DFT results

- monoclinic GaN6Sc5 (P2/m): PET-MAD-S 1.6 (machine-learned potential) average volume per atom 11 A^3/atom